Computed values

compound & symmetry & system & theory & remark & result \\
\hline
HgGa$_{4}$As$_{4}$S & R3m, No. 160 & at a temperature of 600 K & r2SCAN & - & lattice thermal conductivity (a) 3.6 W/(m K); lattice thermal conductivity (b) 3.6 W/(m K); lattice thermal conductivity (c) 0.78 W/(m K) \\
LiHF$_{2}$ (lithium bifluoride) & R$\bar{3}$m, No. 166 & - & r2SCAN & without LO-TO splitting & highest zone-center phonon 1519 cm⁻¹ \\
BaPt(AsO$_{4}$)$_{2}$ & C2/m, No. 12 & - & r2SCAN & - & electron Frohlich coupling 4.94; electron polaron binding 197 meV; mean longitudinal polar phonon 37 meV \\
Ca$_{4}$SnSe$_{5}$ & C2/m, No. 12 & hole carriers & HSE06 with spin–orbit coupling & - & Seebeck coefficient at 600 K (doping 1e+18 per cm³) 683 μV/K; Seebeck coefficient at 600 K (doping 1e+19 per cm³) 484 μV/K; Seebeck coefficient at 600 K (doping 1e+20 per cm³) 288 μV/K; Seebeck coefficient at 600 K (doping 1e+21 per cm³) 108 μV/K \\
CsCd$_{4}$As$_{3}$ & P4/mmm, No. 123 & - & r2SCAN+rVV10 & - & formation energy -0.36 eV per atom \\
Sr$_{4}$Ti$_{5}$Si$_{4}$O$_{22}$ & C2/m, No. 12 & - & r2SCAN & - & rms displacement at 298 K (Sr, a) 0.077 Å; rms displacement at 298 K (Sr, b) 0.094 Å; rms displacement at 298 K (Sr, c) 0.082 Å; rms displacement at 298 K (Ti, a) 0.080 Å; rms displacement at 298 K (Ti, b) 0.058 Å; rms displacement at 298 K (Ti, c) 0.072 Å \\
DyCrO$_{4}$ (dysprosium chromate) & I4$_{1}$22, No. 98 & - & r2SCAN+U and HSE06 & signs depend on the cell's orientation & piezoelectric stress coefficient (e14) -0.14 C/m² \\
2H-molybdenum diselenide & - & hole carriers & HSE06 with spin–orbit coupling & - & Seebeck coefficient at 300 K (doping 1e+18 per cm³) 472 μV/K; Seebeck coefficient at 300 K (doping 1e+19 per cm³) 277 μV/K; Seebeck coefficient at 300 K (doping 1e+20 per cm³) 115 μV/K; Seebeck coefficient at 300 K (doping 1e+21 per cm³) 45 μV/K \\
Ga$_{7}$AlP$_{8}$ & F$\bar{4}$3m, No. 216 & - & r2SCAN with spin–orbit coupling & - & undoped conductivity over relaxation time (900 K) 0.00018 ×10¹⁸ per Ω m s \\
Ca$_{3}$InP$_{3}$ & Pnma, No. 62 & - & HSE06 with spin–orbit coupling & - & undoped Seebeck coefficient (a, 900 K) -424 μV/K; undoped Seebeck coefficient (b, 900 K) -597 μV/K; undoped Seebeck coefficient (c, 900 K) 586 μV/K \\
Mg$_{2}$SnSiAs$_{4}$ & I$\bar{4}$, No. 82 & at a temperature of 300 K & r2SCAN+rVV10 & - & lattice thermal conductivity (a) 13 W/(m K); lattice thermal conductivity (b) 13 W/(m K); lattice thermal conductivity (c) 13 W/(m K) \\
K2SO4 & Pnma & - & r2SCAN & - & electron Frohlich coupling 4.02; electron polaron binding 161 meV; electron polaron mass 1.3 m_e; mean longitudinal polar phonon 38 meV \\
In4Sn3O12 & P1 & at 600 K & r2SCAN & - & lattice thermal conductivity 2.1 W/(m K); isotopically pure lattice thermal conductivity 2.1 W/(m K); lattice thermal conductivity in 100 nm grains 1.8 W/(m K); lattice thermal diffusivity 0.66 mm²/s; isochoric heat capacity 3.17 MJ/(m³ K); heat capacity weighted anharmonic linewidth percent of frequency 7.2 \\
C15 YNi$_{2}$ & - & - & r2SCAN & - & mean phonon frequency (Y) 138 cm-1; mean phonon frequency (Ni) 172 cm-1 \\
CdSnAsP & I2$_{1}$2$_{1}$2$_{1}$, No. 24 & - & r2SCAN+rVV10 & without LO-TO splitting & highest zone-center phonon 329 cm⁻¹ \\
Na2HPO4·H2O & P-1 & - & r2SCAN & - & rms displacement along one axis at 0 K (Na) 0.068 Å; rms displacement along one axis at 0 K (H) 0.133 Å; rms displacement along one axis at 0 K (P) 0.046 Å; rms displacement along one axis at 0 K (O) 0.067 Å \\
CeRhAs & Pnma & - & r2SCAN & - & rms displacement along one axis at 0 K (Ce) 0.037 Å; rms displacement along one axis at 0 K (Rh) 0.044 Å; rms displacement along one axis at 0 K (As) 0.043 Å \\
BeCdGe$_{2}$P$_{4}$ & I$\bar{4}$, No. 82 & - & r2SCAN & - & mean longitudinal polar phonon 46 meV \\
Pb$_{2}$ZrTiO$_{6}$ (PZT 50/50) & P4mm, No. 99 & - & r2SCAN & - & mean longitudinal polar phonon 54 meV \\
perovskite lanthanum yttrium oxide & - & - & r2SCAN & - & percent change of axes for 1 percent of volume (a) 0.25; percent change of axes for 1 percent of volume (b) 0.47; percent change of axes for 1 percent of volume (c) 0.28 \\
SrCo$_{6}$O$_{11}$ & P6$_{3}$/mmc, No. 194 & at a temperature of 300 K & r2SCAN+U & - & cubic forces at classical thermal displacements percent of harmonic 12; four phonon percent of heat carrying phonons scattering 5; tunnelling percent of conductivity 4 \\
Zn$_{4}$Te$_{3}$Se & P$\bar{4}$3m, No. 215 & - & r2SCAN & - & band edge's slope at 300 K (valence edge at a fixed lattice) 0.14 meV/K; band edge's zero point shift (valence edge at a fixed lattice) 24 meV; band edge's shift at 300 K (valence edge at a fixed lattice) 55 meV \\
Na3BiO3 & I-43m & electrons & r2SCAN with spin–orbit coupling & The electrons are so heavy that they may hop rather than move in bands, which the calculation assumes & Seebeck coefficient at 600 K (doping 1e+18 per cm³) -751 μV/K; Seebeck coefficient at 600 K (doping 1e+19 per cm³) -552 μV/K; Seebeck coefficient at 600 K (doping 1e+20 per cm³) -353 μV/K; Seebeck coefficient at 600 K (doping 1e+21 per cm³) -145 μV/K \\
monoclinic barium bismuthate & C2/m, No. 12 & conduction electrons & HSE06 with spin–orbit coupling & - & highest power factor over relaxation time (300 K) 5.9 ×10¹⁰ W/(m K² s); highest power factor over relaxation time (600 K) 20 ×10¹⁰ W/(m K² s); highest power factor over relaxation time (900 K) 39 ×10¹⁰ W/(m K² s) \\